| compound | system | functional | vacuum work function [eV] |
|---|---|---|---|
| rhombohedral Ni3S2 | (0001) surface plane, 14.0 Å film | PBE | 5.25 |